{"compound": "cubic Ir9Os3Fe4", "space_group": "Pm-3n, No. 223", "method": "r²SCAN", "enthalpy of formation [eV atom⁻¹]": 0.01}
{"compound": "orthorhombic AlY3Sb4", "space_group": "Cmmm, No. 65", "method": "r2SCAN+rVV10", "enthalpy of formation [eV atom⁻¹]": -0.92}